{"formula": "Cm6WO12", "sg": "R-3", "xc": "r2SCAN", "theoretical band gap [eV]": 2.06}
{"formula": "triclinic C₁₀H₂₀CdN₁₀O₁₀", "sg": "P1̄, #2", "xc": "r²SCAN+rVV10 shifted to the HSE06 gap", "refractive index at long wavelengths": 1.69, "electronic permittivity": 2.87, "refractive index at 589 nm": 1.73, "birefringence at long wavelengths": 0.331, "birefringence at 589 nm": 0.375, "Abbe number": 26}
{"formula": "Ni2In-type YbH₂", "xc": "r2SCAN", "mean Bader basin volume (Yb) [Å³]": 15.3, "mean Bader basin volume (H) [Å³]": 8.0}
{"formula": "monoclinic Cu₅Cr₂O₂(PO₄)₄", "sg": "C2, #5", "xc": "r²SCAN+U", "hole mass (along [10−1]) [m_e]": 8.1, "hole mass (along b) [m_e]": 9.0, "hole mass (at 24° from the normal to the ab plane) [m_e]": 13}